Computed values

GFN1-xTB (tight binding) gives hexagonal SiSn [P6_3/mmc] (remark: doubtful: it relaxed to a cell whose proportions differ from the given one's by over 8%) a total-energy difference E − E_P3m1 of -204.5 meV per atom.